First-principles data

## dissociation of adsorbed N2H4 into adsorbed NH2NH and H on NH-precovered Ru(0001) (9.8 NH per nm²), cell cross-section 1.02 nm^2
RPBE//rev-vdW-DF2 results
remark: not checked against measurements; the layer rearranges into a higher form than its reference, and a lower one may exist
reaction energy (each species adsorbed separately): 0.76 eV

## amorphous SiO2 with 4.1×10¹⁴ OH/cm², reaction O-H* + RuCp2 → O-Ru(C5H5)* + CpH (RuCp2 = bis(cyclopentadienyl)ruthenium) at a full inhibitor layer of acetic acid (bound by AcOH + OH* → C2H3O2* + H2O; 3.4 per nm²), simulation cell cross-section 1.45 nm²
rev-vdW-DF2//r2SCAN+rVV10 results
remark: not checked against measurements; one patch of a glass that a learned potential made; the slab has a lower form
reaction energy (from the separated reactants to the adsorbed products): 1.90 eV

## reaction Mo(Cp)* + H* → Mo* + CpH* on Mo(321)
optB88-vdW//rev-vdW-DF2 results
remark: this method puts whole depositions too far uphill
reaction energy (each species adsorbed separately): 0.75 eV

## Cu(111) (clean surface), reaction tBuCOOH → O2CtBu* + H* (by O-H scission; tBuCOOH = pivalic acid), simulation cell cross-section 0.88 nm²
RPBE//r2SCAN+rVV10 results
remark: not checked against measurements
reaction energy (from the separated reactants to the adsorbed products): 0.13 eV

## TiN (100), bare, reaction PhSH → SPh* + H* (by S-H scission, with the H going to the surface's N; PhSH = benzenethiol), simulation cell cross-section 1.16 nm²
RPBE//r2SCAN+rVV10 results
remark: not checked against measurements
reaction energy (from the separated reactants to the adsorbed products): 0.19 eV

## elementary step CH3CH2C* + * → CH3CHC* + H* on Al3Ti(110) with Al termination
RPBE//rev-vdW-DF2 results
remark: not checked against measurements
reaction energy (each species adsorbed separately): 0.49 eV

## the reaction NH3* + Cl* → NH2* + HCl* on Ni-terminated δ-Ni2Si(100) (axes b < a < c)
rev-vdW-DF2 results
remark: not checked against measurements
reaction energy (each species adsorbed separately): 1.23 eV

## aminated m-HfO2(001) with 3.8 bridging NH2 and 3.8 bridging OH per nm², etch step HF(g) → F (on 1 Hf) + H (on 1 O) (HF splitting its H-F bond, starting over Hf and O), 1.06 nm^2 surface supercell
ωB97M-V//r2SCAN+rVV10 results
remark: not checked against measurements; the surface is metastable, as it has a lower form
reaction energy (from the separated reactants to the product): -1.32 eV
energy of the same dissociation (from the separated reactants to its lowest product found, which may be bonded otherwise than in the equation): -1.51 eV

## clean (111) surface of Pt, reaction SiMe3* → SiMe2* + Me* (further dissociation; following SiMe3(NMe2) → SiMe3* + NMe2*; the grafted Si is bonded to one Pt of the surface), periodic surface cell, 1.07 nm²
r2SCAN+rVV10 results
remark: not checked against measurements; its electronic state is in doubt; the initial surface has a lower form
reaction energy: 0.08 eV
reaction energy (to the product, at the best site found): -0.58 eV

## C2H5 transfer from adsorbed Al(Me-amd)(C2H5) to the Al/Ir-terminated IrAl(110) surface to form adsorbed Al(Me-amd), Me-amd: N,N'-dimethylacetamidinate
r2SCAN+rVV10//rev-vdW-DF2 results
remark: this method puts whole depositions too far uphill
reaction energy (each species adsorbed separately): -0.19 eV

## a-Si3N4 with 4.3 NH2/nm² and 4.3 NH/nm², reaction N-H* + HfI4 → N-HfI3* + HI, simulation cell cross-section 1.16 nm²
HSE06-D3(BJ)//r2SCAN+rVV10 results
remark: not checked against measurements; its edge-sharing tetrahedra may be unusually reactive; one patch of a glass that a learned potential made; other bonds change too; the adsorbed by-product has given its proton to another atom; the slab has a lower form
reaction energy (from the separated reactants to the adsorbed products): -2.54 eV
desorption energy of the gaseous product: 1.17 eV

## W(CO)2* fragmentation step giving W(CO)* + CO* on an W(110) slab
RPBE//rev-vdW-DF2 results
remark: this method puts whole depositions too far uphill
reaction energy (each species adsorbed separately): 0.59 eV

## the reaction Ni(CH2CHCH2)(Cp)* → Ni(CH2CHCH2)* + (Cp)* on Al/Ni-terminated NiAl(110)
RPBE//rev-vdW-DF2 results
remark: this method puts whole depositions too far uphill
reaction energy (each species adsorbed separately): 0.00 eV

## amorphous MoO3, OH coverage 4.1 nm⁻² (native MoOx model), reaction O-H* + MoO2Br2 → O-MoO2Br* + HBr, simulation cell cross-section 1.46 nm²
r2SCAN+rVV10 results
remark: not checked against measurements; one patch of a glass that a learned potential made
reaction energy (from the separated reactants to the separated products): 0.08 eV

## Si(111) terminated with one H per outermost Si atom, etch step (*Si)SiF3 + F2(g) → *SiF + SiF4(g) (F2 breaking the last Si-Si back bond), 1.15 nm^2 surface supercell
ωB97M-V//r2SCAN+rVV10 results
remark: not checked against measurements
reaction energy (from the separated reactants to the separated products): -7.95 eV

## elementary step *HF → *F + *H on the Si-terminated tetragonal MoSi2(112) surface
r2SCAN+rVV10//rev-vdW-DF2 results
remark: not checked against measurements
reaction energy (each species adsorbed separately): -2.20 eV

## reaction ZrBr4* → ZrBr3* + Br* on Si-terminated ZrSi2(021) (axes c < a < b)
RPBE//rev-vdW-DF2 results
remark: this method puts whole depositions too far uphill
reaction energy (each species adsorbed separately): -0.75 eV

## the reaction IrF6* + H* → IrF5* + HF* on Ir(211)
r2SCAN+rVV10//rev-vdW-DF2 results
remark: this method puts whole depositions too far uphill
reaction energy (each species adsorbed separately): -0.79 eV

## elementary step SiHF2* + * → SiF2* + H* on TaSi2(10-12) with Si termination
r2SCAN+rVV10//rev-vdW-DF2 results
remark: not checked against measurements
reaction energy (each species adsorbed separately): -0.10 eV

## Al(CH3)3F + RhF5 → Al(CH3)2F + Rh(CH3)F5 reaction with all species adsorbed on Al/Rh-terminated RhAl(110)
rev-vdW-DF2 results
remark: this method puts whole depositions too far uphill
reaction energy (each species adsorbed separately): 0.33 eV

## decomposition of CH3CH2C* to CH3CHC* and H* on the Sc/Si-terminated (010) surface of ScSi indexed with c < a < b
r2SCAN+rVV10//rev-vdW-DF2 results
remark: not checked against measurements; the program warned about an electronic state
reaction energy (each species adsorbed separately): -0.10 eV

## the reaction CHCC* → CHC* + C* on Al/Sc-terminated Al3Sc(111)
optB88-vdW//rev-vdW-DF2 results
remark: not checked against measurements; an adsorbed atom has sunk below the surface
reaction energy (each species adsorbed separately): 0.02 eV